r²SCAN+rVV10 run on pseudomorphic Al on Pt(100), 1 monolayer finished: vacuum level relative to the Fermi level = 4.91 eV, shortest adlayer–Pt(substrate) interatomic distance, first adlayer = 2.57 Å, Bader atomic charge averaged over the first layer = 1.43 e, unsigned Hirshfeld spin moment per atom in the outermost layer = 0.01 μ_B
r2SCAN run on cubic Al3Sc (scandium trialuminide) (Pm-3m), freestanding 0.61 nm (100) film, 3 atomic planes thick, aluminum outermost on each side (remark: this method missed its lab check on elements' work functions) finished: workfunction ϕ = 4.55 eV
r²SCAN+rVV10 run on initially bare cubic TaN(100), after adsorbing 5.2 Cl per nm², 0.77 nm² cell (remark: r2SCAN+rVV10's magnetism here may be an artefact; the starting surface has a lower form) finished: vacuum level relative to the Fermi level = 5.71 eV, change in work function from the unmodified surface = 2.59 eV
RPBE on rescaled r²SCAN geometries run on tetragonal MoSi2 (molybdenum disilicide) (I4/mmm), freestanding 1.17 nm (001) film, 9 atomic layers, Si termination top and bottom, bulk-truncated d12(Si–Mo) = 1.29 Å, ordered H adatoms (9.7 nm⁻²) on the top face only (remark: this method missed its lab check on elements' work functions) finished: electron work function W, mean of the top and bottom sides = 4.58 eV
PBEsol on rescaled r²SCAN geometries run on hexagonal Ru (ruthenium) (P63/mmc), freestanding 0.47 nm (10-10) film, atomic layers: 4, termination: Ru (both surfaces), as-cut outer layer spacing: 0.78 Å (remark: this method missed its lab check on elements' work functions) finished: workfunction ϕ = 5.00 eV
PBEsol on rescaled r²SCAN geometries run on tetragonal Al3Ti (titanium trialuminide) (I4/mmm), suspended 0.61 nm diameter [001]-oriented nanowire, D022 structure, 16 atoms per repeat, as Al12Ti4 (remark: this method missed its lab check on elements' work functions; partly reconstructed from the ideal cut) finished: workfunction ϕ = 4.25 eV
PBEsol on rescaled r²SCAN geometries run on NiSi2 (Fm-3m), free-standing 0.72 nm thick (100) film, 5 atomic layers, both faces Si-terminated (remark: this method missed its lab check on elements' work functions) finished: workfunction ϕ = 4.96 eV
PBEsol on rescaled r²SCAN geometries run on hexagonal MoP (molybdenum phosphide) (P-6m2), freestanding 1.75 nm (0001) film, 11 atomic layers thick, Mo-terminated top and bottom, top side covered with 5.5 ordered N adatoms per nm² (remark: this method missed its lab check on elements' work functions) finished: electron work function W, mean of the top and bottom sides = 4.53 eV